{"compound": "α-cristobalite SiO₂(101) surface with 4.9 single silanol groups per nm²", "system": "band of the C-H stretch of CH bonded to two C and Ru (5 modes per cell) at the reacting site after the step O-H* + RuCp2 → O-Ru(C5H5)* + CpH, supercell cross-section 1.6 nm²", "method": "r²SCAN+rVV10", "remark": "such values missed their lab check in r2SCAN+rVV10; the product may have lower forms", "mean harmonic wavenumber weighted by IR intensity [cm⁻¹]": 3210, "anharmonic wavenumber ν̃_anh (Morse approximation) [cm⁻¹]": 3084, "harmonic frequency with H replaced by D [cm⁻¹]": 2379}
{"compound": "beta-Si₃N₄", "system": "H interstitial defect, charge +1, C3 symmetry, local vibrational mode: the 2nd highest of 3, a bend or wag of H across its bond to N, 2-fold degenerate", "method": "r²SCAN", "harm. freq. [cm⁻¹]": 1384, "harmonic vibrational frequency ω calculated with the smaller number of displacements used for comparing DFT functionals [cm⁻¹]": 1386}
{"compound": "Si (001) (2×1 phase, H-capped elsewhere)", "system": "gain peak (mostly the Si-H stretch of SiH bonded to Ge and two Si) in the infrared difference spectrum (after less before, reacting groups only, field normal to the surface, 20 cm-1 line width) of the step Si2H6(g) → Si2H5* + H* (at the two atoms of one dimer (bare Si and bare Ge)), supercell cross-section 2.4 nm²", "method": "r²SCAN+rVV10", "remark": "the product may have lower forms", "harm. freq. [cm⁻¹]": 2156}